Calculated properties

crystal	space group	case	method	remark	result	measured
Ta2CrIr intermetallic	#123	-	r2SCAN+SOC	-	mean density of states in a window of roughly ±0.2 eV centred on EF 0.650 states/eV per atom	-
VPt5 intermetallic	#65	-	PET-OMat-S (machine-learned potential)	-	bulk elastic modulus 234 GPa	-
BiNbO4	C2/c	-	DFT-PBEsol	-	ε(0) 50.8	BiNbO4 (phase not stated): static permittivity = 41.5 (ceramic, at 4.8 GHz)
barium beryllium silicide BaBeSi	#62	-	DFT (r2SCAN)	-	mean density of states in a window of roughly ±0.4 eV centred on EF 0.245 states/eV per atom; Voigt–Reuss–Hill shear modulus 18.77 GPa; polycrystalline Young's modulus (Hill) 48.79 GPa; Poisson's ratio (Voigt–Reuss–Hill average) 0.300; polycrystalline longitudinal elastic wave velocity vl 4.173 km s⁻¹; transverse elastic wave velocity in the polycrystal 2.230 km s⁻¹	-
thortveitite (scandium disilicate)	-	+3% biaxial strain parallel to (100), zero out-of-plane strain	rigid-ion Morse (force field)	-	energy relative to the unstrained structure 25.15 meV atom⁻¹; mean in-plane stress σ∥ (positive = tensile) 10.75 GPa	-
HfTi2 intermetallic	#189	lattice fixed to that of HfZr2	DFT (LDA)	-	mean density of states in a window of roughly ±0.2 eV centred on EF 1.351 states/eV per atom	-
yttrium aluminum nitride Y3AlN4	#160	-	DFT (r2SCAN)	-	a-axis length 3.572 Å; unit-cell parameter c 35.43 Å; mass density 4.450 g/cc; average nearest-neighbor distance 2.125 Å	-
Ni2CuIn intermetallic	#123	-	hybrid DFT (HSE06)	doubtful: it includes the strain energy of another functional's geometry	relative total energy (I4/mmm phase taken as zero) 22.00 meV atom⁻¹	-
MnZnSe2	P-4m2	-	r2SCAN+rVV10	-	cell volume per atom 22.8 A^3/atom	-
HgInAt4	I-4	-	hybrid DFT (HSE06)	-	mean density of states in a window of roughly ±0.2 eV centred on EF 0.454 states/eV per atom	-
TiMoAuAl intermetallic	#47	-	DFT-PBEsol	-	bulk elastic modulus 182 GPa	-
NaLi2SbBr6	#148	lattice fixed to that of NaLi2AsBr6	DFT (LDA)	-	theoretical band-gap energy 2.90 eV	-
InAl3P2SbAs	Amm2	-	DFT-PBEsol	-	cell volume per atom 24.2 A^3/atom	-
SeO2	P212121	-	DFT (r2SCAN)	-	Voigt–Reuss–Hill shear modulus 17.91 GPa; polycrystalline Young's modulus (Hill) 41.35 GPa; Poisson's ratio (Voigt–Reuss–Hill average) 0.154; polycrystalline longitudinal elastic wave velocity vl 3.265 km s⁻¹; transverse elastic wave velocity in the polycrystal 2.087 km s⁻¹; Debye temperature ΘD from the average sound velocity 277.2 K	-
magnesium lanthanum nickel silicide MgLaNi2Si2	#164	-	PET-OMat-S (machine-learned potential)	-	Voigt–Reuss–Hill shear modulus 54.19 GPa; polycrystalline Young's modulus (Hill) 137.6 GPa; single-crystal elastic constant C11 190.3 GPa; single-crystal elastic constant C12 65.68 GPa; single-crystal elastic constant C13 56.97 GPa; single-crystal elastic constant C33 161.3 GPa	-
Pb4Se2STe	#8	-	GFN1-xTB (tight binding)	without LO-TO splitting	maximum zone-center phonon frequency (no LO-TO splitting) 249 cm^-1	-